First-principles data

Calculations on monoclinic LiH4GaO4 (P2/m, #10) with LAK (remark: doubtful: it includes the strain energy of another functional's geometry) yield a ΔEf of -1.53 eV/atom. With MACE-MPA-0 (machine-learned potential), we obtain for Mo6SiAs (Pm-3) a ΔEf of -0.16 eV/atom. With MACE-MPA-0 (machine-learned potential), we obtain for CoNiSn4 (P4/mmm) a ΔEf of -0.14 eV/atom. Calculations on monoclinic Sn5Si11 (Pm, #6) with r2SCAN meta-GGA yield a ΔEf of 0.18 eV/atom. With PBEsol+D3(BJ), we obtain for orthorhombic Ga2InP3 (Imm2, #44) a ΔEf of -0.27 eV/atom. Calculations on tetragonal ReW7 (P-4m2, #115) with DFT (PBE) yield a ΔEf of 0.10 eV/atom. Calculations on tetragonal WVO5 (I4mm, #107) with DFT (PBE) (remark: doubtful: it includes the strain energy of another functional's geometry) yield a ΔEf of -2.11 eV/atom. Calculations on Lu-123 (Cu3Ba2LuO7) with DFT (PBEsol) yield a ΔEf of -1.92 eV/atom. With DFT (PBE), we obtain for monoclinic NiCo2RuSi8 (P2/m, #10) (remark: doubtful: it includes the strain energy of another functional's geometry) a ΔEf of -0.35 eV/atom. With DFT (PBEsol), we obtain for trigonal Hf2GeSiO8 (P3m1, #156) a ΔEf of -2.65 eV/atom. Calculations on rhombohedral PtW (R-3m, #166) with SevenNet-l3i5 (machine-learned potential) yield a ΔEf of -0.08 eV/atom. Calculations on rhombohedral Nb2Si3C5 (R3m, #160) with PET-OMat-S (machine-learned potential) yield a ΔEf of 0.00 eV/atom. With DFT (PBE), we obtain for MnP-type PdSi (remark: doubtful: it includes the strain energy of another functional's geometry) a ΔEf of -0.50 eV/atom. When it is measured, the formation enthalpy is -54 kJ/mol. Calculations on tetragonal Cr2MoNbN2 (P4mm, #99) with PET-OMat-S (machine-learned potential) yield a ΔEf of -0.48 eV/atom. With DFT-LDA, we obtain for tetragonal Cd4PbS4Se (I-4m2, #119) a ΔEf of -0.56 eV/atom. With PET-OMat-S+D3(BJ) (machine-learned potential), we obtain for cubic Ga4As3P (P-43m, #215) a ΔEf of -0.31 eV/atom. With DFT-LDA, we obtain for Ba4HfSnPb2O12 (P4/mmm) (remark: doubtful: it includes the strain energy of another functional's geometry) a ΔEf of -2.65 eV/atom. Calculations on hexagonal MoHfN2 (P-6m2, #187) with DFT (PBE) yield a ΔEf of -0.84 eV/atom. Calculations on monoclinic Pb3SnSe2Te2 (Pm, #6) with DFT-LDA (remark: doubtful: it includes the strain energy of another functional's geometry) yield a ΔEf of -0.39 eV/atom. With DFT (PBE), we obtain for orthorhombic In2Fe (Fmmm, #69) a ΔEf of 0.11 eV/atom. With SCAN, we obtain for trigonal Zn3HgS4 (P3m1, #156) (remark: doubtful: it includes the strain energy of another functional's geometry) a ΔEf of -0.76 eV/atom. Calculations on orthorhombic CrSnPb2S6 (Amm2, #38) with DFT (PBEsol) yield a ΔEf of -0.35 eV/atom. With rev-vdW-DF2, we obtain for Cu2SnSiO4 (Cm) a ΔEf of -0.99 eV/atom. Calculations on ZnNS3 (C2/m) with vdW-DF-cx (remark: doubtful: it includes the strain energy of another functional's geometry) yield a ΔEf of 0.02 eV/atom.